A complex of Sn substituting for Hf and C substituting for O in monoclinic hafnium oxide (charge state +2, 3-fold coordinated O site, C1 symmetry) was studied in r2SCAN, where its average C–O bond length over 2 bonds to the defect C equals 1.415 Å and its total spin magnetic moment equals 0 μB.